Computed values

Q: What does r²SCAN give for BaLaAu2Sn2 (No. 164)?
A: The net spin moment is 0.10 μB/atom.

Task: estimate the r²SCAN result for Ba3Yb2MoO9 (No. 164).
Answer: net spin moment 0.00 μB/atom

Task: estimate the r2SCAN+rVV10 result for KAgCuBr5 (No. 15).
Answer: net spin moment 0.00 μB/atom

Task: estimate the r²SCAN result for Gd2Pt3InGa4 (Cmc21).
Answer: net spin moment 0.00 μB/atom

Task: estimate the r²SCAN result for MnFeB3 (Cmcm).
Answer: net spin moment 0.00 μB/atom

Q: What does r2SCAN+U give for Ni2(O3)(SO4) (No. 31)?
A: The net spin moment is 0.00 μB/atom.

Task: estimate the r2SCAN+U+rVV10 result for CsFe2SnCl8 (No. 12).
Answer: net spin moment 0.75 μB/atom

Q: What does r²SCAN give for BiNpF (No. 12)?
A: The net spin moment is 0.00 μB/atom.

Q: What does r2SCAN+U give for TlHg2UCl6 (No. 225)?
A: The net spin moment is 0.00 μB/atom.

Q: What does r²SCAN give for Y2VPt3Si4 (No. 115)?
A: The net spin moment is 0.00 μB/atom.

Q: What does r²SCAN give for ZrMnPd14 (P4/mmm)?
A: The net spin moment is 0.35 μB/atom.

Task: estimate the r2SCAN+U result for CsCdNpI6 (No. 5).
Answer: net spin moment 0.44 μB/atom

Task: estimate the r²SCAN result for ScHfCu (No. 129).
Answer: net spin moment 0.27 μB/atom

Q: What does r2SCAN+U give for NaFeCr2O8 (No. 12)?
A: The net spin moment is 0.00 μB/atom.

Q: What does r²SCAN give for Ce5AgSn3 (P63/mcm)?
A: The net spin moment is 0.78 μB/atom.

Q: What does r2SCAN+rVV10 give for TlPdInCl6 (No. 149)?
A: The net spin moment is 0.00 μB/atom.